First-principles data

When the (010) surface of AgAl2Ni (C2/m) (7.1 Å thin film) is calculated with EAM (force field), the surface energy is 1.3 J m⁻².
When the (010) surface of AsGaNiPd (Pmn2_1) (5.6 Å thin film) is calculated with r2SCAN+rVV10, the surface energy is 1.5 J m⁻².
We ran PBEsol on the (001) surface of rock salt scandium monoselenide (10.8 Å thin film) and found that its surface energy is 0.4 J m⁻².
We ran PBE on the (100) surface of Ti2GaSeS2 (C2) (7.1 Å film) (remark: doubtful: it includes the strain energy of another functional's geometry) and found that its surface energy is 0.4 J m⁻².
When the (110) surface of zinc blende ZnO (6.5 Å thin film) is calculated with SevenNet-0+D3(BJ) (machine-learned potential), the surface energy is 1.2 J m⁻².
We ran LDA on the (010) surface of GeMoSi (Fdd2) (11.0 Å thin film) (remark: doubtful: it includes the strain energy of another functional's geometry) and found that its surface energy is 1.8 J m⁻².
We ran MACE-MPA-0+D3(BJ) (machine-learned potential) on the (010) surface of tantala (Cmmm) (19.7 Å thin film) and found that its surface energy is 0.9 J m⁻².
When the (10-10) surface of AuCdSn2 (P-3m1) (7.8 Å thin film) is calculated with PBEsol, the surface energy is 0.6 J m⁻².
We ran PBEsol+D3 on the (11-20) surface of CdMgTe3Zn (P3m1) (9.1 Å thin film) (remark: doubtful: it includes the strain energy of another functional's geometry) and found that its surface energy is 0.5 J m⁻².
When the (11-20) surface of Ge5SSe2Te2 (R3m) (6.0 Å thin film) is calculated with PBEsol, the surface energy is 0.4 J m⁻².
We ran r²SCAN on the (001) surface of rutile HfO2 (P42/mnm) (4.8 Å film) (remark: doubtful: it includes the strain energy of another functional's geometry) and found that its surface energy is 2.6 J m⁻².
We ran LDA on the (001) surface of CoPdSi2 (P2_1) (4.6 Å thin film) (remark: doubtful: it includes the strain energy of another functional's geometry) and found that its surface energy is 1.5 J m⁻².
We ran LDA on the (110) surface of chromium tetraboride (Immm) (7.3 Å thin film) (remark: doubtful: it includes the strain energy of another functional's geometry) and found that its surface energy is 2.8 J m⁻².
We ran PBEsol on the (11-20) surface of C2PbSi (R3m) (6.8 Å thin film) and found that its surface energy is 0.5 J m⁻².
We ran PET-MAD-S 1.6 (machine-learned potential) on the (110) surface of Re2Ta (I4/mmm) (4.5 Å thin film) and found that its surface energy is 2.9 J m⁻².
When the (11-20) surface of O3-potassium chromium disulfide (7.2 Å thin film) is calculated with r²SCAN, the surface energy is 0.6 J m⁻².
When the (11-20) surface of BaNi2Sb2Ti (R3m) (8.5 Å thin film) is calculated with PBEsol, the surface energy is 1.1 J m⁻².
When the (101) surface of CuAl2-type RhZr2 (10.5 Å thin film) is calculated with r²SCAN, the surface energy is 1.8 J m⁻².
When the (110) surface of B2 CoHf (Pm-3m) (8.8 Å thin film) is calculated with PET-OMat-S (machine-learned potential) (remark: not the ground state), the surface energy is 1.5 J m⁻².
We ran PBE+D3(BJ) on the (110) surface of gallium phosphide (5.8 Å thin film) (remark: doubtful: it includes the strain energy of another functional's geometry) and found that its surface energy is 1.1 J m⁻². Experimentally, it has a surface energy of 1.5 J/m² (single crystal, (110) face, indentation bend fracture).
We ran r2SCAN+rVV10 on the (110) surface of tetragonal zircon BVO (I4_1/amd) (7.7 Å thin film) (remark: doubtful: it includes the strain energy of another functional's geometry) and found that its surface energy is 0.8 J m⁻².
When the (001) surface of MnP-type IrSi (Pnma) (6.3 Å film) is calculated with SevenNet-l3i5 (machine-learned potential), the surface energy is 1.4 J m⁻².
When the (001) surface of rock salt tin arsenide (8.6 Å thin film) is calculated with RPBE+D3 (remark: doubtful: it includes the strain energy of another functional's geometry), the surface energy is 0.6 J m⁻².
When the (11-20) surface of InGaMgO4 (R3m) (5.1 Å film) is calculated with LDA (remark: doubtful: it includes the strain energy of another functional's geometry), the surface energy is 1.5 J m⁻².